DFT results

At the rev-vdW-DF2//r2SCAN+rVV10 level, the reaction WF5* → WF4* + F* (further dissociation; following WF6 → WF5* + F*; the grafted W is bonded to three Ru of the surface) on unpassivated Ru(0001) surface (periodic surface cell, 1.01 nm²) (remark: not checked against measurements) shows a reaction energy of -0.23 eV. According to optB88-vdW//r2SCAN+rVV10, the reaction Ru(tmm)(CO)3 → Ru(tmm)(CO)2* + CO* (Ru(tmm)(CO)3 = tricarbonyl(trimethylenemethane)ruthenium) at a full inhibitor layer of (dimethylamino)trimethylsilane (bound by SiMe3(NMe2) → SiC5H14N* + ½ H2; 2.0 per nm²), less one molecule per cell, on bare Mo(110) slab (simulation cell cross-section 1.54 nm²) (remark: not checked against measurements) has an E(adsorbed products) − E(separated reactants) of -4.47 eV.